Calculated properties

NH₃* dissociation to NH₂* + H* on the (110) face of Al-terminated D0₂₃ (ZrAl3-type) ZrAl₃ by RPBE//rev-vdW-DF2 (remark: not checked against measurements) -> reaction energy for separately adsorbed reactants and products -0.72 eV
α-cristobalite SiO2(101) with 4.9 single silanols per nm², band of the symmetric C-H stretch of CH3 bonded to O (one mode per cell) at the reacting site after the step O-H* + Hf(MeCp)2Me(OMe) → O-Hf(MeCp)Me(OMe)* + MeCpH, 1.6 nm² cell by r2SCAN+rVV10 (remark: not checked against measurements; the product may have lower forms) -> IR intensity per cell from the dynamic dipole normal to the surface 1.7 km/mol
amorphous In-Ga-Zn-O (In:Ga:Zn = 1:3:6), 11 non-hydroxyl O atoms (those within 4 Å of the defect) at interstitial H (charge +1; as a hydroxyl; nearest metals Zn at 2.3 Å, Zn at 2.4 Å, Zn at 2.8 Å, Zn at 2.9 Å and In at 2.9 Å) by r²SCAN (remark: not checked against measurements; a learned potential made the glass; without the cell's charged background, about 0.2 eV higher per unit of positive charge) -> average defect-induced change in the initial-state O 1s binding energy of the same atoms 0.12 eV
Al₇BN₈ (No. 8), arsenic incorporated on the nitrogen sublattice (As(N)), an ordered alloy, on the 2a site with 1 B + 3 Al neighbours at a mean 1.83 Å by r2SCAN with HSE06 band edges (remark: a charge may not be stable) -> no-phonon line energy for electron trapping by the defect in charge state +1 3.65 eV, relaxation energy E_rel (electron capture, initial charge +1) 0.67 eV, average phonon energy for electron capture in charge state +1 84 meV, Huang–Rhys factor S (lower bound, electron capture, q = +1) 8.0, classical barrier for nonradiative electron capture in the +1 charge state 3.32 eV, emission linewidth at 300 K for electron capture by the +1 charge state 0.58 eV
2H-MoS2 (P63/mmc), Cl on S's site next to interstitial H, 2H polytype, at the measured lattice, charge -1, Cs symmetry, atom: the defect's H, with 2 Mo and 1 Cl as neighbours by r²SCAN -> highest single-atom vibrational wavenumber with all other atoms frozen 1331 cm^-1, single-atom vibrational frequency along the axis of intermediate stiffness with all other atoms frozen 1193 cm^-1, lowest vibrational wavenumber from the single-atom partial Hessian (all other atoms frozen) 799 cm^-1
subsurface interstitial F under the Si/Ti-terminated Ti5Si3(0001) surface, 2.1 F atoms/nm², most stable site up to 2.15 Å deep by r2SCAN+rVV10 on rescaled rev-vdW-DF2 geometries (remark: the same calculation in rev-vdW-DF2 missed its lab check on pure metals; the slab may have a lower magnetic state; not fully relaxed) -> energy of absorption per F atom from HF gas, releasing ½ H₂ gas (negative for exothermic uptake) -1.39 eV
hydroxylated monoclinic HfO₂(001), with 7.6 bridging OH per nm², reaction O-AlMeCl* + H2O → O-AlCl(OH)* + CH4 (co-reactant's ligand exchange; following O-H* + AlMe2Cl → O-AlMeCl* + CH4; the grafted Al is bonded to two O and one OH of the surface), 1.06 nm² cell by r2SCAN+rVV10 -> E_HOMO (slab, vs. vacuum, before reaction) -6.81 eV, lowest unoccupied orbital energy of the unreacted slab on the vacuum scale -2.73 eV, vacuum-referenced highest occupied level of the reacted slab once any volatile product has desorbed -7.22 eV, slab ε_LUMO referenced to the vacuum level (after the step, any evolved gas removed) -2.69 eV
gaseous Si(OH)2(OMe)2, name: dihydroxydimethoxysilane by binary-encounter-Bethe (BEB) theory on Hartree-Fock orbitals with an ωB97M-V threshold (remark: this method missed its lab check) -> maximum total EI cross section 13.9 Å²
amorphous Si2N2O with 1.7 NH2, 3.4 OH and 3.4 NH per nm², surface N atom (bonded to 2 Si, and to C of the adsorbate; 2.7 Å below the adsorbate-free surface's top heavy atom) beside reacted CF2 (inserted into a surface Si-N bond), coverage 0.85 per nm² by HSE06 ΔSCF on r2SCAN+rVV10 geometries (remark: its lab check passed, but had no case like this; one small patch, and a learned potential made the glass; the surface is metastable, as it has a lower form; other products may be lower) -> E_B(N 1s) (adsorbate-free surface E_vac = 0, calibrated to one experimental line) 403.24 eV, N 1s core-level shift with respect to the substrate line 0.97 eV
a single W adatom on Nb(100) by r2SCAN+rVV10 (remark: this method missed its lab check on metal adatoms) -> energy change on adsorbing an isolated atom on the surface (negative if bound) -7.420 eV
Si, carbon–antimony defect pair (Cᵢ–Sb(Si)), in its lowest form at each charge by r²SCAN -> Ω_rel for q = +1 with E_F at the valence-band maximum 20.9 Å^3, relaxation volume at charge +1, Fermi level at the bottom of the conduction band 18.0 Å^3, lower bound over defect orientations of the formation energy change per unit tensile biaxial strain in the (001) plane, charge +1, Fermi level at VBM -246 meV/%, largest (most positive) strain derivative of the formation energy among defect orientations, (001) biaxial tension, charge state +1, Fermi level at the valence band maximum 13 meV/%, rate of change of the formation energy with uniaxial-stress tensile strain along [110], q = +1, Fermi energy at the valence band edge, lowest value over orientations -126 meV/%, formation energy change per unit tensile strain under [110] uniaxial stress, highest value over orientations, q = +1, E_F at the valence band maximum 47 meV/%
bare Cu(110) surface, ordered monolayer of the thiol C18H38S (R-SH → RS* + ½ H2, R = octadecyl), 4.46 molecules per nm², 2 per cell by optB88-vdW on rev-vdW-DF2 geometries (remark: this kind of calculation missed its lab check; without the metal adatoms that real thiolates bind; such changes were mostly too negative; noisy by about 0.05 eV; a thicker slab binds a little more weakly) -> work function difference (coated minus uncoated) -0.63 eV